crystal & space group & theory & calculated density [g/cm³] & ⟨d$_{NN}$⟩ [Å] & unit cell dimension a [Å] & avg. NN distance at the Ga site (6 neighbors) [Å] \\
\hline
GaPb$_{2}$BiO$_{6}$ & #225 & PBE & 9.437 & 2.189 & 8.220 & 1.994 \\